Computed values

formula; case; functional; remark; result
zinc-blende BAs; O replacing As; r²SCAN; -; "Bader charge of the O atom (defect charge +1) -1.59 e; Bader charge of the O atom (defect charge 0) -1.62 e; Bader charge of the O atom (defect charge -1) -1.65 e"
vacant O site at the 180° domain wall lying in the (100) plane of the polar o-phase (Pca2₁) of Hf0.5Zr0.5O2; with the tetragonal pattern reversed and the polar layers in register, cations ordered in planes that alternate along c, charge +2, defect at (0.25, 0.75, 0.25) of the non-polar parent's cell, 3-fold O site, one defect per 51 Å² of wall; PBEsol on r²SCAN+rVV10 geometries; "not checked against measurements; uncorrected for its images' field, which can attract the wall"; size of its energy difference between the two domains 0.011 eV
the gas-phase reaction Co(acac)2 → Co(acac)(CH3) + CH3C(O)CHCO; acac: acetylacetonate; rev-vdW-DF2//PBE0-D3(BJ); not checked against measurements; reaction enthalpy at 298 K 278.8 kJ/mol
low-cristobalite SiO2(101) carrying 4.9 NH2 per 100 Å²; reaction NH2* + aniline → NHPh* + NH3 (surface group's replacement), slab area 1.63 nm² per cell; r²SCAN+rVV10; the surface is metastable, as it has a lower form; change in the cell's outward dipole (after the step, with any gaseous product gone, from the surface before the step) -0.37 e Å
gaseous SiF(OH); name: fluoro(hydroxo)silicon; binary-encounter-Bethe (BEB) theory on Hartree-Fock orbitals with an ωB97M-V threshold; not checked against measurements; "electron-impact ionization rate coefficient (Maxwellian electrons, kT = 2 eV) 1.1e-16 m³/s; electron-impact ionization rate coefficient (Maxwellian electrons, kT = 3 eV) 8.9e-16 m³/s; electron-impact ionization rate coefficient (Maxwellian electrons, kT = 5 eV) 6e-15 m³/s; electron-impact ionization rate coefficient (Maxwellian electrons, kT = 10 eV) 3.3e-14 m³/s"
gas-phase dissociative ionization e⁻ + MoO2Cl(NMe2) → MoO2(NMe2) + Cl⁺ + 2 e⁻; -; r²SCAN-D4//ωB97X-D3(BJ); not checked against measurements; thermochemical threshold energy at 0 K 17.51 eV
dissociation of adsorbed CHCC into CCC* and H* on Al-terminated θ-CuAl2(001); -; harmonic transition-state theory on optB88-vdW//rev-vdW-DF2; "the same calculation in rev-vdW-DF2 missed its lab check on barriers; the surface itself rearranges"; "log10 of the forward rate constant in s⁻¹ (200 °C) -6.7; log10 of the forward rate constant in s⁻¹ (300 °C) -3.2; log10 of the forward rate constant in s⁻¹ (400 °C) -0.7; log10 of the backward rate constant in s⁻¹ (300 °C, per site at unit coverages) 3.2"
4H-SiC; P replacing C complexed with F replacing C, 4H polytype, charge 0, on the C site with 4 Si at 1.89 Å, atom: Si with 2 C at 1.88 to 2.06 Å, 1 F at 2.16 Å, 1 P at 2.27 Å and 1 Si at 2.38 Å, 2.2 Å from the defect; r²SCAN; -; "Bader charge of Si (ground state) 1.75 e; change in the Bader charge of Si (from the perfect crystal) -0.98 e"
amorphous Ga-Zn mixed oxide with a molar Ga-to-Zn ratio of 1:2; "Ga atom (bonded to 4 O; 2.93 Å from the defect) at interstitial H (charge +1; as a hydroxyl; nearest metals Zn at 2.5 Å, Zn at 2.5 Å, Zn at 2.5 Å, Zn at 2.9 Å and Ga at 2.9 Å)"; r²SCAN; "not checked against measurements; a learned potential made the glass; without the cell's charged background, about 0.2 eV higher per unit of positive charge; with the core hole its sign may differ"; "initial-state Ga 1s binding-energy shift (relative to its element's mean in the defect-free film) 0.39 eV; initial-state Ga 1s binding-energy shift (relative to the same atom without the defect) 0.06 eV"
gas-phase ion-pair formation e⁻ + SnMe(NH2)2 → SnMe(NH2)⁺ + NH2⁻ + e⁻; -; r²SCAN-D4//ωB97X-D3(BJ); not checked against measurements; thermochemical threshold energy at 0 K 8.99 eV
MoCl4* → MoCl3* + Cl* on Mo(110) precovered with 14.3 Zn/nm²; cell cross-section 1.12 nm^2; rev-vdW-DF2; -; "Mo-Cl distance in the transition state (breaking bond) 3.21 Å; magnitude of the transition state's imaginary frequency (rigid slab) 56 cm-1; net Bader charge on the adsorbate in the transition state -1.11 e; zero-point correction to the forward barrier -0.01 eV"
Si + Hf system (two neutral atoms in free space); zero of energy at infinitely separated atoms, lowest electronic state obtained; scalar-relativistic ωB97M-V; not checked against measurements; "interaction energy (0.25 Å apart) 9481.7 eV; interaction energy (0.3 Å apart) 6006.8 eV; interaction energy (0.35 Å apart) 4005.3 eV; interaction energy (0.4 Å apart) 2783.6 eV; interaction energy (0.45 Å apart) 1985.9 eV; interaction energy (0.5 Å apart) 1436.3 eV"